Simulation summary

1. SnHfNb2S8 [P3m1], neutral niobium interstitial (Nb_{i}), 48-atom simulation cell, with respect to the elemental phases: SevenNet-0 (machine-learned potential) (remark: doubtful: it includes the strain energy of another functional's geometry) formation enthalpy -1.23 eV
2. ZrTa4C5 [C2/m], neutral oxygen at an interstitial site (O_{i}), 30-atom simulation cell, with respect to the elemental phases: r²SCAN formation enthalpy 1.48 eV